Calculated properties

Formula & Symmetry & Case & Method & Remark & Total spin population on the Nb atoms [electrons] & Total spin population on the O atoms [electrons] & Total spin population on the Sc atoms [electrons] & Total spin population on the Zr atoms [electrons] \\
\hline
monoclinic ZrO2 & No. 14 & complex formed by a Sc dopant on a Zr site and a Nb dopant on a Zr site (Sc_{Zr}–Nb_{Zr}), charge +1, spin 1/2, about C1 symmetry & DD-PBE0 on HSE06 geometries & a lower, rearranged state exists & 0.00 & 1.04 & -0.01 & -0.03 \\